Calculated properties

When PbSnSeTe in P4/mmm, tetragonal ((001) in-plane biaxial strain of -2%) is calculated with DFT-PBE, the calculated bandgap energy is 0.0 eV.
We ran SevenNet-0 (machine-learned potential) on MgNb$_{2}$S$_{6}$ in P4$_{2}$/mnm, tetragonal (remark: without LO-TO splitting) and found that its maximum zone-center phonon frequency (no LO-TO splitting) is 403 cm⁻¹.